{"formula": "cobalt disilicide (CoSi₂)", "sg": "#225", "case": "(111) cleavage through a layer of substitutional Hf on Co sites, fluorite prototype, 2.05 Hf/nm² or 1 per 4 primitive cells in the plane, uncharged cell, cleavage between planes with d = 1.53 Å, Si outermost on both fracture surfaces", "xc": "r2SCAN", "remark": "not checked against measurements", "change in rigid work of separation per Hf atom relative to the pure crystal [eV]": -0.84, "maximum traction under rigid separation [GPa]": 28.7, "relative change in peak traction with respect to the pure crystal [%]": -6.7}
{"formula": "tantalum mononitride (TaN)", "sg": "#189", "case": "W dissolved, Δμ_i ≤ 0 and vacancy E_f ≥ 0 as the only bounds on the rich limits, no limits from other compounds", "xc": "r2SCAN", "remark": "this method missed its lab check; may not be converged with the cell's size; this route is in doubt", "equilibrium activation energy Q for diffusion via Ta vacancies in the Ta-rich limit, measured from its lowest-energy site [eV]": 6.73, "equilibrium activation energy for diffusion by the Ta vacancy mechanism, relative to its most stable site (N-rich limit) [eV]": 4.03}
{"formula": "Ta at the Σ3 symmetric tilt boundary with (111) boundary plane and [11̄0] tilt axis in fcc Rh", "case": "area per solute atom of 0.75 nm²", "xc": "PBEsol", "remark": "the same calculation in r2SCAN missed its lab check", "solute segregation energy to the lowest-energy site from a substitutional site in bulk Rh (negative if bound) [eV]": -0.08}
{"formula": "zinc-blende GaAs", "sg": "F-43m", "case": "interstitial F, charge -1", "xc": "HSE06 (partly with r²SCAN force constants) + T-matrix", "remark": "not checked against measurements; the defect's scattering is probably a little low; a charged defect's resonance can depend on the cell's size", "minimum resonant phonon-scattering frequency, sharp or broad, from the phase shifts δ(ω) [THz]": 1.1}
{"formula": "surface-fluorinated bixbyite Y₂O₃(111) (3.1 F_br/nm²)", "case": "Cl atom (bonded to 3 Y of the surface) of reacted MoO2Cl2 (split into ClMoO2 (on O and Y) and Cl (on Y)), θ = 0.52 nm⁻²", "xc": "PBEsol ΔSCF on r²SCAN+rVV10 geometries", "remark": "not checked against measurements; other products may be lower", "Cl 2p3/2 core-electron binding energy shift (ΔCEBE) relative to Cl bound to Mo in an isolated MoO₂Cl₂ molecule [eV]": -3.45}
{"formula": "amorphous gallium zinc oxide with an atomic Ga:Zn ratio of 2:1", "case": "Ga atom (neighbours O at 1.89, 1.95, 1.95 and 2.03 Å; H at 1.62 Å; nearest metal Ga at 2.76 Å; 1.62 Å from the defect) at an O vacancy holding two H (charge 0; as two H on metals; the missing O was bonded to 2 Ga and 2 Zn; nearest metals Ga at 2.2 Å, Ga at 2.4 Å, Zn at 2.5 Å, Zn at 2.6 Å and Ga at 3.6 Å)", "xc": "HSE06 ΔSCF on r²SCAN geometries", "remark": "not checked against measurements; a learned potential made the glass", "gallium 2p core-level binding energy minus its mean value in the film without defects [eV]": -0.70}
{"formula": "Ir(Me-amd)(CO)₂ + HCOOH → Ir(HCOO)(CO)₂ + HMe-amd (gas phase)", "case": "HMe-amd: N,N'-dimethylacetamidine, Me-amd: N,N'-dimethylacetamidinate", "xc": "PW6B95-D3(BJ)//ωB97X-D3(BJ)", "remark": "the same calculation in ωB97M-V missed its lab check on transition metals' reaction enthalpies", "enthalpy change from reactants to products at 298 K [kJ/mol]": 32.0}
{"formula": "tetragonal strontium titanium oxide", "sg": "#140", "case": "Ag atom occupying a Ti lattice site, charge +1, atom: O with 1 Ag at 1.98 Å, 1 Ti at 2.01 Å and 4 Sr at 2.61 to 2.94 Å, 2.0 Å from the defect", "xc": "PBEsol ΔSCF on r²SCAN geometries", "remark": "such values missed their lab check; metastable, as the same atoms form a lower defect; less sure, as charge may have moved towards the hole", "ΔE_B(O 1s) relative to the same site in the perfect lattice [eV]": 0.17, "O 1s core-level binding energy shift relative to the average over O sites in the perfect crystal [eV]": 0.16}
{"formula": "C", "sg": "Fd-3m", "case": "Al on C's site next to Mg on C's site, charge 0, spin 1/2, about Cs symmetry, nucleus: C with 4 C at 1.53 to 1.55 Å, 2.43 Å from the atom with the most spin, mean of 4 alike", "xc": "HSE06", "smallest-magnitude principal value of the ¹³C hyperfine tensor [MHz]": 7.72, "A(¹³C) principal value (second largest in magnitude) [MHz]": 7.83, "principal ¹³C hyperfine coupling constant of largest magnitude [MHz]": 17.1, "core spin-polarisation contribution to the ¹³C Fermi contact term [MHz]": -3.09}
{"formula": "amorphous Ni72Al18O10", "case": "melt-quenched, begun with parallel moments, atoms at rest, two spin channels in parallel", "xc": "r²SCAN + Kubo-Greenwood on PBEsol geometries", "remark": "the same calculation in PBEsol missed its lab check on glasses; spin mixing could raise it; its elements have begun to separate, so it may depend on the cell's size; this functional tends to overestimate metals' moments; a learned potential made the glass", "ρ(T → 0) [μΩ-cm]": 95.4}
{"formula": "dissociation of adsorbed RhCl(CO)₂ into adsorbed RhCl(CO) and CO on the Al/Rh-terminated RhAl(110) surface bearing 4.0 C₂H₅ per nm²", "case": "periodic surface cell of 1.01 square nanometres", "xc": "harmonic transition-state theory on rev-vdW-DF2", "remark": "this method missed its lab check on clean surfaces' barriers; may be too fast, as any rise to the separated fragments isn't counted", "lg(k_fwd/s⁻¹) at 200 °C": 10.1, "lg(k_fwd/s⁻¹) at 300 °C": 10.5, "lg(k_fwd/s⁻¹) at 400 °C": 10.8, "log10 of the reactive uptake coefficient at 300 °C, excluding site blocking by the layer": 0.0}
{"formula": "amorphous InGaZnO_x (In/Ga/Zn molar ratio 3/2/1)", "case": "O atom (bonded to 3 In; 2.75 Å from the defect) at an O vacancy holding one H (charge +1; as H on metal; the missing O was bonded to 4 In; nearest metals In at 2.0 Å, In at 2.2 Å, In at 2.2 Å, In at 2.3 Å and Ga at 3.3 Å)", "xc": "LAK on r²SCAN geometries", "remark": "such values missed their lab check; a learned potential made the glass", "electric quadrupole coupling constant C_Q of the O-17 nucleus [MHz]": 5.77}
{"formula": "Al₂O₃/In-terminated InP(001)", "case": "P atom (bonded to 1 P at 2.36 Å and 3 In at 2.46 to 2.57 Å; bonded to the added P; 2.2 Å into the InP from the interface) at P on In's site (charge 0; 0.4 Å into the InP from the interface) in a stack", "xc": "HSE06 ΔSCF", "remark": "atoms' shifts narrowly missed their lab check; one small model of the interface; this charge may be bound only by the small cell", "P 2p XPS chemical shift relative to the average binding energy inside defect-free InP [eV]": -0.02}
{"formula": "amorphous indium gallium oxide with an atomic In:Ga ratio of 2:1", "case": "In atom (bonded to 5 O at 2.07 to 2.23 Å), non-defective cell, melt-quench realization 5", "xc": "LAK on r²SCAN geometries", "remark": "such values missed their lab check, which had only other elements; a learned potential made the glass; the sign means little, as η is near 1", "¹¹⁵In quadrupole coupling C_Q (eQV_zz/h) [MHz]": -193}
{"formula": "the gas-phase protolysis Ta(CH3O)3(NH2)2 + NH3 → Ta(CH3O)2(NH2)3 + CH3OH", "xc": "ωB97X-D3(BJ)", "length of the new tantalum–nitrogen bond in the first reaction product [Å]": 2.00, "Mayer bond order of the new Ta-N bond in the first product": 1.13, "charge on Ta in the first product from Hirshfeld population analysis [e]": 0.76, "interatomic distance R(H-O) of the newly created bond in the second product [Å]": 0.96, "MBO of the newly formed H–O bond in product 2": 0.98}
{"formula": "zinc replacing one aluminum atom in the outermost layer of the (110) surface of RuAl terminated by aluminum and ruthenium", "xc": "rev-vdW-DF2", "remark": "this method missed its lab check on pure metals", "E_f(Zn_Al) with respect to solid Zn and Al [eV]": 1.16, "energy of the impurity at this site relative to the same kind of site 4.2 Å deep (negative means more stable here) [eV]": -0.47}